Computed values

Task: estimate the r2SCAN+rVV10 result for a free-standing HfO<sub>2</sub> slab (parent phase: polar orthorhombic Pca21, orientation: (101), cation layers: 8) (polar axis c, at +3% biaxial strain, with 1 × (OH⁻ added on the positive face and H⁺ added on the negative face) per 39 Å² cell) (remark: not checked against measurements; the bare film is only metastable; sensitive to the arrangement of H).
Answer: ΔIP vs. bare film (bulk VBM reference, mean of both surfaces) 0.17 eV